First-principles data

Si, substitutional copper (Cu_Si), defect charge -1, carrier-phonon scattering not included
functional: r²SCAN + T-matrix and Boltzmann transport
remark: this method missed its lab check on dopants that give free carriers; rough, as it's largely extrapolated to long waves; rough, as its electronic state depends on the k-points; sensitive to a small gap between the defect's levels
lattice thermal conductivity at 300 K (1e21 defects/cm³): 15.8 W/(m K)

short-circuited capacitor of tetragonal P4mm BaTiO3(001) with Rh-terminated RhAl(001) electrodes, abrupt interfaces, CsCl-type RhAl strained to match a single-domain, BaO-terminated film of 17 cation planes, numbered from the film face carrying negative bound charge
functional: r²SCAN+rVV10
remark: not checked against measurements; the electrode is strained by up to 5.7%
out-of-plane polar cation-anion offset in cation plane 13: 0.13 Å
out-of-plane polar cation-anion offset in cation plane 14: 0.14 Å
out-of-plane polar cation-anion offset in cation plane 15: 0.13 Å
out-of-plane polar cation-anion offset in cation plane 16: 0.14 Å
out-of-plane polar cation-anion offset in cation plane 17: 0.13 Å